Calculated properties

At the r2SCAN meta-GGA level, a neutral O vacancy (VO) in BiMnO5As [P-1, #2] (O-rich) shows a formation energy of 2.50 eV.
According to a search for surface states (r²SCAN), sulvanite NbCu3Se4 [P-43m, #215] has a computed reach of empty surface states into the gap of 0.12 eV, a computed reach of filled surface states into the gap of 0.00 eV and a computed part of the gap that surface states fill of 0.12 eV.
According to r2SCAN meta-GGA, NiZr4P [P4/nbm, #125] has a density of 6.78 g/cm³, an energy above competing phases of 56 meV/atom, a cohesive energy of 5.86 eV/atom and a states at Fermi level of 1.05 per eV per atom.
At the r2SCAN meta-GGA level, a dilute solid solution of germanium in Mo4N3 [Imm2, #44] shows a heat of solution of Ge of 2.58 eV, a heat of solution of Ge at saturation of 3.20 eV and a change of volume by one atom of Ge of 0.7 Å³.